Computed values

Formula & Space group & Case & Method & Remark & Result \\
\hline
sulfur segregated at the Ru(0001)∥N-terminated WC-type TaN(0001) coincidence interface & - & one impurity atom per 1.01 nm², near-coincidence match of 16:13 surface cells, in-plane rotation 13.9°, misfit accommodated by straining TaN 2.2% and 2.2% & r2SCAN & this method missed its lab check; an idealized interface, with no sites tried inside the TaN; the fracture surfaces are metastable & Rice-Wang change in the work of separation per solute atom (negative if embrittling) (solute on the Ru fracture surface) -2.78 eV; change in the work of separation per area (solute on the Ru fracture surface) -0.44 J/m² \\
zinc-blende GaAs & No. 216 & H_i-As_Ga associate, charge -1, C3v symmetry, local vibrational mode: the highest of 2, mainly a stretch of As-H & r2SCAN & - & anharmonic fundamental wavenumber (along this mode alone) 1773 cm-1; anharmonic first-overtone wavenumber 3455 cm-1; anharmonic fundamental wavenumber (with D in place of H) 1280 cm-1; anharmonic H/D wavenumber ratio 1.385; anharmonic change of the wavenumber (from the harmonic one) -5.2 % \\
amorphous Ga-Zn oxide (Ga:Zn = 5:1) & - & O atom (bonded to 2 Ga at 1.80 to 1.82 Å), defect-free, quenched sample 8 & r2SCAN & such values missed their lab check; a learned potential made the glass & quadrupole coupling C_Q of ¹⁷O 5.39 MHz; field-gradient asymmetry η 0.58 \\
β2(2×4) InAs (001) slab with an otherwise bare surface & - & reaction C2H5* + H* → C2H6(g) (recombinative desorption) at a threefold atom at the trench's edge and the dimer atom that it bears (In-C2H5 and As-H), slab model with a 2.96 nm² lateral cell & transition-state theory on RPBE//r2SCAN+rVV10 & r2SCAN+rVV10 missed its lab check on barriers; a higher saddle may lie on the way & log10 of the rate constant of crossing the barrier in s⁻¹ (400 °C) 1.6; log10 of the rate constant of crossing the barrier in s⁻¹ (550 °C) 3.7; log10 of the rate constant of crossing the barrier in s⁻¹ (700 °C) 5.1 \\
amorphous multicomponent oxide with In, Ga and Zn cations in a mole ratio of 1:2:1 & - & O atom (bonded to 3 Ga and 1 Zn at 1.87 to 2.28 Å), quenched, defect-free, sample ID 7 & HSE06 on r2SCAN geometries & such values missed their lab check; a learned potential made the glass & quadrupole coupling C_Q of ¹⁷O 3.22 MHz \\
wurtzite BeO & P63mc & Li on Be's site, charge -1 & r2SCAN + T-matrix & not checked against measurements; the defect's scattering is probably a little low; a charged defect's resonance can depend on the cell's size & lowest resonant phonon-scattering frequency (sharp or broad, from the scattering phase shifts) 19 THz \\
α-quartz GeO2 & No. 152 & interstitial K (K_i) diffusion, path: the lowest for long-range travel along one line, charge +1 & HSE06 & not checked against measurements & lowest principal value of the saddle's elastic dipole less the ground state's orientation average (positive if it expands the crystal) -5.0 eV; middle principal value of the saddle's elastic dipole less the ground state's orientation average (positive if it expands the crystal) 0.7 eV; highest principal value of the saddle's elastic dipole less the ground state's orientation average (positive if it expands the crystal) 5.6 eV \\
α-cristobalite SiO2(101) with 4.9 single silanols per nm² & - & gain peak (mostly the symmetric C-H stretch of CH3 bonded to N) in the infrared difference spectrum (after less before, reacting groups only, field normal to the surface, 20 cm-1 line width) of the step Mg-O-H* + Hf(NMe2)4 → Mg-O-Hf(NMe2)3* + HNMe2 (earlier: MgCp2 binds at O-H and loses Cp as CpH, then H2O replaces the grafted group's Cp with OH, releasing CpH), 1.6 nm² cell & r2SCAN+rVV10 & such values missed their lab check in r2SCAN+rVV10; other bonds also changed, which the equation doesn't show; the product may have lower forms & harmonic wavenumber 2936 cm-1 \\
3C-SiC & - & H_i-C_Si associate, 3C phase, net charge 0, total spin 1/2, approximate point group C3v & HSE06 & - & net spin on all the C atoms 0.64 electrons; net spin on all the H atoms 0.04 electrons; net spin on all the Si atoms 0.32 electrons \\
amorphous In-Ga-Zn oxide (In:Ga:Zn = 1:1:4) & - & In atom (neighbours O at 2.15, 2.19, 2.19, 2.24 and 2.38 Å; H at 1.85 Å; nearest metal Ga at 3.10 Å; 1.85 Å from the defect) at an O vacancy holding one H (charge -1; as H on metal; the missing O was bonded to 1 In and 2 Zn; nearest metals Zn at 1.6 Å, Zn at 1.8 Å, In at 1.8 Å, Zn at 2.8 Å and In at 2.9 Å) & LAK ΔSCF on r2SCAN geometries & not checked against measurements; a learned potential made the glass; metals trap two of the electrons, and in HSE06 such forms are almost never as stable as charge +1; without the cell's charged background, about 0.2 eV higher per unit of positive charge & core-level In 3d binding-energy shift (relative to its element's mean in the defect-free film) -0.13 eV \\
Σ7(321)[-111] symmetric tilt GB of CsCl-type RuAl with Ni replacing Ru & - & segregant areal density 1.0 nm^-2 & PBEsol & not checked against measurements & segregation energy from the same sort of site in bulk RuAl (negative if bound) (most stable site) -0.56 eV \\
a-GaZnO (Ga:Zn = 1:2) & - & O atom (bonded to 1 Ga and 2 Zn; 2.72 Å from the defect) at an O vacancy (charge 0; the missing O was bonded to 3 Ga and 1 Zn; nearest metals Ga at 1.6 Å, Ga at 1.7 Å, Ga at 2.1 Å, Zn at 2.4 Å and Ga at 3.1 Å) & LAK on r2SCAN geometries & such values missed their lab check; a learned potential made the glass & quadrupole coupling C_Q of ¹⁷O 3.96 MHz \\
hexagonal La2O3 & P-3m1 & Sb on La's site, charge +1, spin 1/2, about C3v symmetry, nucleus: La with 7 O at 2.38 to 2.78 Å, 5.3 Å from the atom with the most spin, mean of 3 alike & r2SCAN on HSE06 geometries & this charge is never the stable one & net spin on the atom (in its Voronoi cell) 0.000 electrons \\
gas-phase dissociative ionization e⁻ + AlMe2(NMe2) → AlMe2 + NMe2⁺ (rearranged) + 2 e⁻ & - & - & ωB97M-V//ωB97X-D3(BJ) & not checked against measurements & thermochemical threshold energy at 0 K 9.90 eV \\
alpha-Al2O3 & R-3c & C on Al's site next to a vacancy of O, net spin 1 μB at charge 0 and 2 μB at charge -1 & HISS & it has rearranged away from the named sites; one charge is never the lowest (negative U); the same atoms are lower as another defect; such values missed their lab check & vertical emission energy if radiative (electron capture at charge 0) 0.28 eV; vertical photoionization energy (electron release from charge -1) 6.62 eV; vertical emission energy if radiative (hole capture at charge -1) 2.82 eV; vertical photoionization energy (hole release from charge 0) 9.17 eV \\
amorphous multicomponent oxide with In, Ga and Zn cations in a mole ratio of 2:1:3 & - & In atom (with a share of the trapped electrons; neighbours O at 2.14, 2.21, 2.33 and 2.36 Å; nearest metal Ga at 2.86 Å; 1.87 Å from the defect) at an O vacancy holding one H (charge -1; as H on metal; the missing O was bonded to 2 In and 1 Ga; nearest metals In at 1.9 Å, Ga at 1.9 Å, In at 2.4 Å, Zn at 2.6 Å and Zn at 3.3 Å) & LAK on r2SCAN geometries & such values missed their lab check, which had only other elements; a learned potential made the glass; it may ionize in a larger cell; metals trap two of the electrons, and in HSE06 such forms are almost never as stable as charge +1; the sign means little, as η is near 1 & quadrupole coupling C_Q of ¹¹⁵In -258 MHz; field-gradient asymmetry η 0.88 \\